DFT results

Crystal; System; Functional; Remark; Quadrupole coupling C_Q of ¹⁷O [MHz]
amorphous Ga-Zn-O with Ga:Zn = 1:1; "O atom (bonded to 2 Ga and 1 Zn; 3.52 Å from the defect) at an O vacancy holding one H (charge +1; as H on metal; the missing O was bonded to 2 Ga and 1 Zn; nearest metals Ga at 1.6 Å, Ga at 2.0 Å, Zn at 2.5 Å, Zn at 3.1 Å and Zn at 3.3 Å)"; HSE06 on r2SCAN geometries; "such values missed their lab check; a learned potential made the glass"; 5.04
a-In–Ga–Zn–O with cation ratio In:Ga:Zn = 1:4:1; "O atom (bonded to 2 Ga and 1 Zn; 2.67 Å from the defect) at interstitial H (charge +1; as a hydroxyl; nearest metals Ga at 2.3 Å, Zn at 2.3 Å, Ga at 2.4 Å, Ga at 2.5 Å and In at 2.8 Å)"; LAK on r2SCAN geometries; "such values missed their lab check; a learned potential made the glass"; 6.56